We ran r²SCAN on the W-Ir-Pt compound W$_2$IrPt (Pmmm, No. 47) and found that its enthalpy of formation is -0.24 eV atom⁻¹.
We ran r²SCAN on the Hf-Zr-Fe-Ga compound Hf$_3$Zr$_3$FeGa$_2$ (P$\bar{6}$2m, No. 189) and found that its enthalpy of formation is -0.31 eV atom⁻¹.
When the La-Au-Sn compound La$_5$AuSn$_3$ (P6$_3$/mcm, No. 193) is calculated with r²SCAN, the enthalpy of formation is -0.89 eV atom⁻¹.
When the Ni-Ru-Pd-Al compound Ni$_2$RuPdAl$_4$ (R$\bar{3}$m, No. 166) is calculated with r²SCAN, the enthalpy of formation is -0.73 eV atom⁻¹.